DFT results

[GW (G₀W₀@HSE06)] Cs2MgIBr3 [Immm, orthorhombic]: calculated band gap = 5.86 eV
[PET-OMAD-S (machine-learned potential)] Mg2ScPd2 [C2/m], +1.6% uniaxial strain along [001], other dimensions held (remark: without LO-TO splitting): highest Γ-point phonon frequency = 280 cm^-1
[PBEsol] KCuH2 [C2/m, monoclinic], uniaxial [001] strain of +1%: a = 11.07 angstrom, lattice parameter b = 4.616 angstrom, cell parameter along the c axis = 5.663 angstrom, ρ_calc = 2.788 g cm⁻³, average nearest-neighbor distance ⟨d_NN⟩ = 1.986 angstrom, distance from hydrogen to the closest atom in its first coordination shell = 1.696 angstrom
[HISS] ScCuAl2 [P4/mmm, tetragonal]: Debye characteristic temperature from elastic data = 523.5 K
[PET-OMat-S (machine-learned potential)] MgLaNi2Ga2 [P-3m1, trigonal]: bulk modulus B = 81 GPa
[SOGGA] W2RhAg [I4/mmm, tetragonal]: volume per atom = 15.0 A^3/atom
[LDA] Mg2TiZn6 [P6/mmm, hexagonal]: volume per atom = 14.9 A^3/atom
[PBEsol] HfMnCuRh [F-43m, cubic]: ΔE_f = -0.20 eV per atom
[MACE-MPA-0 (machine-learned potential)] SrRu2O6 [P-31m, trigonal]: volume per atom = 14.6 A^3/atom
[PBEsol] SiPt [Pm-3m, cubic]: density of states within about 0.4 eV of the Fermi energy = 0.367 states/eV per atom
[GAM] ordered CdSe0.25Te0.75 [Cmmm, orthorhombic]: density of states within about 0.2 eV of the Fermi energy = 0.519 states/eV per atom
[HSE06] BiNbO4 [C2, monoclinic], in the BiVO4 lattice: calculated band gap = 4.84 eV [lab value: unstrained BiNbO4 (phase not stated): band gap = 3.5 eV]